First-principles data

Task: estimate the transition-state theory on r2SCAN+rVV10 (no better than guessing on published processes) result for the initial uptake of tricarbonyl(trimethylenemethane)ruthenium after the inhibitor bis(dimethylamino)dimethylsilane (100 Pa; a full layer wherever it stays) on unterminated Ru(0001) versus AlN(0001) bearing three NH<sub>2</sub> and one NH<sub>3</sub> per four top-layer Al atoms (one on each atom) (p<sub>precursor</sub> = 10 Pa) (remark: this method missed its lab check on sticking probabilities; first steps on ideal surfaces, not a film's selectivity; this approach missed its lab check on selectivity; uptake on AlN may be too low; uptake on Ru(0001) may be too high).
Answer: log10[uptake rate on Ru(0001) / uptake rate on AlN] at 150 °C 11.3, log10[uptake rate on Ru(0001) / uptake rate on AlN] at 250 °C 8.9 and log10[uptake rate on Ru(0001) / uptake rate on AlN] at 350 °C 7.2